DFT results

Within PET-OMat-S (machine-learned potential), Ag<sub>2</sub>GeTe<sub>3</sub> (Imm2) is found to have a heat of formation of -0.09 eV/atom.

ordered In<sub>0.2</sub>Ga<sub>0.4</sub>Al<sub>0.4</sub>P (I-4m2) was studied in GGA-PBEsol, where its heat of formation equals -0.42 eV/atom.

MgZn<sub>2</sub>S<sub>2</sub>Te (P3m1) was studied in LDA, where its heat of formation equals -0.87 eV/atom.

Within MACE-MPA-0 (machine-learned potential), Mo2PtB2 (Immm) is found to have a heat of formation of -0.37 eV/atom.

Within MACE-MPA-0 (machine-learned potential), Ta<sub>2</sub>Zr<sub>3</sub> (Fmmm) is found to have a heat of formation of 0.10 eV/atom.

Within r2SCAN+D3(BJ)-ATM, LaPtZnAl<sub>2</sub> (I4mm) is found to have a heat of formation of -0.85 eV/atom.

Nb<sub>4</sub>InB<sub>2</sub>P (P-6m2) was studied in r2SCAN+D3(BJ)+SOC, where its heat of formation equals -0.72 eV/atom.

Within HSE, Sn4S3Se3Te2 (P3m1) (remark: doubtful: it includes the strain energy of another functional's geometry) is found to have a heat of formation of -0.23 eV/atom.

Y<sub>4</sub>OS<sub>3</sub> (Cmmm) was studied in r²SCAN, where its heat of formation equals -2.39 eV/atom.

Within LDA, ordered BiBr<sub>2</sub>I<sub>0.5</sub>Cl<sub>0.5</sub> (Cm) is found to have a heat of formation of -1.01 eV/atom.

When AgGaS2 (I-42d) is measured, the formation enthalpy is -302.8 kJ/mol (298 K, EMF). tetragonal AgGaS<sub>2</sub> was studied in GGA-PBEsol, where its heat of formation equals -0.52 eV/atom.

Within RPA@r2SCAN, AgBO<sub>2</sub> (Cc) is found to have a heat of formation of -1.62 eV/atom.

Ba<sub>4</sub>As (Pm-3m) was studied in r²SCAN, where its heat of formation equals -0.58 eV/atom.

Measurements on Na2TeO4 (phase not stated) find a formation enthalpy of -313 kcal/mol, or -1.94 eV/atom (298 K). Within HSE, Na<sub>2</sub>TeO<sub>4</sub> (I4/mmm) is found to have a heat of formation of -1.33 eV/atom.

Within HSE, Pd<sub>3</sub>Rh (Pm-3m) is found to have a heat of formation of 0.10 eV/atom.

Within r²SCAN, AgCuScAlS<sub>4</sub> (I-4) is found to have a heat of formation of -1.14 eV/atom.

Cs<sub>2</sub>SF<sub>4</sub>Cl<sub>2</sub> (I4/m) was studied in PBEsol+D3(BJ) (remark: doubtful: it includes the strain energy of another functional's geometry), where its heat of formation equals -1.90 eV/atom.

Within MS-B86bl, Ta2HfSi6 (C222) is found to have a heat of formation of -0.45 eV/atom.

Within PET-OMat-S (machine-learned potential), InBAl<sub>2</sub>Sb<sub>4</sub> (I-4) is found to have a heat of formation of 0.08 eV/atom.

Ti<sub>2</sub>FeH<sub>2</sub> (I4/mmm) was studied in HSE, where its heat of formation equals -0.25 eV/atom.

Cs<sub>4</sub>In<sub>4</sub>PoTe<sub>3</sub> (I4mm) was studied in r²SCAN, where its heat of formation equals -0.68 eV/atom.

MgYPd<sub>4</sub> (F-43m) was studied in HSE, where its heat of formation equals -0.83 eV/atom.

Within optB88-vdW, PbHg<sub>2</sub>ZnS<sub>4</sub> (I-42m) is found to have a heat of formation of -0.67 eV/atom.

Within MS-B86bl, HfTi<sub>2</sub>Te<sub>6</sub> (P-31m) (remark: doubtful: it includes the strain energy of another functional's geometry) is found to have a heat of formation of -0.75 eV/atom.

BiCuO<sub>2</sub> (P6<sub>3</sub>/mmc) was studied in LAK (remark: doubtful: it includes the strain energy of another functional's geometry), where its heat of formation equals -1.05 eV/atom.

Within LDA, CaCo2SiPb (I4mm) (remark: doubtful: it includes the strain energy of another functional's geometry) is found to have a heat of formation of -0.35 eV/atom.

Within MS0, RbK2LaI6 (R3) is found to have a heat of formation of -1.74 eV/atom.

In experiments on Ag2O3 (Fdd2), the formation enthalpy is 33.9 kJ/mol (298 K). Ag<sub>2</sub>O<sub>3</sub> (Fdd2) was studied in r²SCAN (remark: doubtful: two programs disagree under PBEsol), where its heat of formation equals -0.05 eV/atom.

Al<sub>2</sub>B<sub>2</sub>P<sub>3</sub>As (P3m1) was studied in r2SCAN+D3(BJ) (remark: doubtful: it includes the strain energy of another functional's geometry), where its heat of formation equals -0.23 eV/atom.

In the lab, CuInSe2 (I-42d) shows a formation enthalpy of -200 kJ/mol, or -0.52 eV/atom. CuInSe<sub>2</sub> (P-4m2) was studied in r²SCAN, where its heat of formation equals -0.56 eV/atom.

Within r²SCAN, LaAg<sub>2</sub>SnGe (I4mm) is found to have a heat of formation of -0.48 eV/atom.

Within r²SCAN, GeAs<sub>4</sub>STe<sub>6</sub> (P-3m1) (remark: doubtful: it includes the strain energy of another functional's geometry) is found to have a heat of formation of 0.01 eV/atom.